Calculated properties

compound	space group	case	method	remark	result
interstitial O atom close to the interface of amorphous Al2O3 with single-layer MoS2	-	0.2 Å into the monolayer MoS2 from interface 1, bonded to 1 S at charge 0, bonded to 1 Al + 1 S at charge -2	HSE06+D3(BJ)	one site in one model	net spin moment (charge state 0) 0.00 μB; length of the O atom's shortest bond, to S (charge state 0) 1.469 Å; intrinsic atomic orbital (IAO) charge of the O atom (charge state 0) -0.82 e
Ni3Si	Pm-3m	L12 structure, in tension along [111], other stresses relaxed	r2SCAN meta-GGA	-	strain energy (at 1% tensile strain) 1.3 meV/atom; strain energy (at 2.5% tensile strain) 7.3 meV/atom; strain energy (at 5% tensile strain) 27.1 meV/atom; strain energy (at 7.5% tensile strain) 57.0 meV/atom
gas-phase dissociation CoCp(NCMe) → CoCp + MeCN	-	NCMe: acetonitrile	r2SCAN-D4//ωB97X-D3(BJ)	not checked against measurements; a ground state's spin is unsure	bond dissociation energy at 0 K 1.98 eV
amorphous In-Ga-Zn oxide (In:Ga:Zn = 2:1:2)	-	O atom (bonded to 3 In and 1 Zn; 3.98 Å from the defect) at interstitial H (charge -1; as a hydroxyl; nearest metals Zn at 2.6 Å, In at 2.6 Å, In at 2.9 Å, In at 2.9 Å and In at 3.0 Å)	r2SCAN meta-GGA	such values missed their lab check; a learned potential made the glass; it may ionize in a larger cell; metals trap two of the electrons, and in HSE06 such forms are almost never as stable as charge +1	quadrupole coupling C_Q of ¹⁷O 3.46 MHz; field-gradient asymmetry η 0.42
low quartz (silicon(IV) oxide)	-	defect pair of germanium replacing silicon and hydrogen in an interstitial position (Ge_Si–H_i), most stable geometry for each charge state	r2SCAN meta-GGA	not checked against measurements	lowest principal value of the elastic dipole (positive if it expands the crystal) (charge +1, Fermi level at the valence band top) -1.4 eV; middle principal value of the elastic dipole (positive if it expands the crystal) (charge +1, Fermi level at the valence band top) 0.9 eV; highest principal value of the elastic dipole (positive if it expands the crystal) (charge +1, Fermi level at the valence band top) 1.5 eV
Mn-substituted InGaZnO4 (R3m, 11.1% of the Ga sublattice, 1.4×10²¹ cm⁻³)	-	Ga and Zn on separate crystal planes, periodically arranged neutral dopants, cell fixed to the undoped r2SCAN one, spin-orbit interaction omitted	HSE06 on r2SCAN geometries	not checked against measurements; one dopant per cell can't show mixed charge states	number of free carriers per dopant in the host's bands 0.00
Al-site-doped AlSb (F-43m) with 2.7×10²⁰ Mg atoms per cm³ (1.56% of that sublattice)	-	neutral dopant repeated periodically, cell clamped at the dopant-free r2SCAN+rVV10 lattice, SO coupling ignored	r2SCAN meta-GGA	not checked against measurements	computed band gap of the undoped host 1.469 eV
a-Ta2O5 (4.7 OH/nm²)	-	Hf atom (in C6H17HfN2O; bonded to 2 N and O, and to 2 O of the surface) of the adsorbed product of the step O-Hf(NEtMe)3* + H2O → O-Hf(NEtMe)2(OH)* + HNEtMe (earlier: Hf(NEtMe)4 binds at O-H and loses NEtMe as HNEtMe), θ = 0.79 nm⁻²	PBEsol ΔSCF on r2SCAN+rVV10 geometries	not checked against measurements; one small patch, and a learned potential made the glass; the surface is metastable, as it has a lower form; the product may have lower forms; less sure for a transition metal in a compound	core-level Hf 4f7/2 binding-energy shift (relative to Hf bonded to 4 N in gaseous Hf(NEtMe)4) 0.25 eV
reaction Ir(C2H4)2(Cp)* → Ir(cyclo[CCHCHCHCH])(C2H4)2* + H* on Ir(211) precovered with 7.7 CO per nm²	-	lateral cell area: 1.82 nm²	optB88-vdW//rev-vdW-DF2	the same calculation in rev-vdW-DF2 missed its lab check on clean surfaces' barriers; the barrier may be far too high, as the top wasn't joined to the reactant; any barrier to entering the layer is left out; no saddle, as the path falls straight to the products	energy of the proposed path's top relative to the gas-phase reactant -0.46 eV
Mo(110), with half a layer of O in threefold hollows (2×1)	-	surface Mo atom (bonded to 2 O and 10 Mo, and to Cl of the adsorbate; 1.1 Å below the adsorbate-free surface's top heavy atom; one of 2 alike) beside intact adsorbed WCl5, coverage 0.89 per nm²	RPBE ΔSCF on r2SCAN+rVV10 geometries	its lab check passed, but had no case like this; partly dissociated, with a bond stretched by over 18%; at best metastable, as a reacted form is lower	core-level Mo 3d5/2 binding energy (from the Fermi level, calibrated to one measured line) 228.22 eV; core-level Mo 3d5/2 binding-energy shift (relative to the substrate's own line) 0.33 eV
a-Hf2Si2O5N2	-	reaction Si-O + NH3 → Si-NH2 + H-O of one molecule with one Si-O bond, one typical site, d(Si–O) = 1.65 Å, attacked Si bound to 2 O + 2 N, leaving O to 1 Si + 2 Hf, ∠(attacked–leaving–neighbor) = 85°, 133°	rev-vdW-DF2 on r2SCAN+rVV10 geometries	not checked against measurements; a learned potential made the glass; other bonds change too; the search is unsure in glasses with a metal; includes a lasting rearrangement of the glass	energy of the molecule beside the bond before it reacts (relative to the free gas and the empty glass) 1.08 eV
substitutional Sb on the Ta site in amorphous Ta50C25N25	-	arithmetic mean over sites	PBEsol on r2SCAN geometries	not checked against measurements; a learned potential made the glass	substitution energy (against bulk Sb and bulk Ta) 3.96 eV